[r²SCAN] (32-52) twin boundary of HCP Zr (remark: may include another fault beside the boundary; a lower structure may exist; may depend on the cell's size): minimum Zr-Zr internuclear distance = 2.67 Å